Simulation summary

| formula | functional | separation work [J m⁻²] | closest atomic contact across the interface [Å] | interfacial dipole shift [eV] |
|---|---|---|---|---|
| cubic BaF<sub>2</sub> (110)/TiO<sub>2</sub> (110) (P4<sub>2</sub>/mnm) junction | r²SCAN+rVV10 | 0.550 | 1.87 | -1.58 |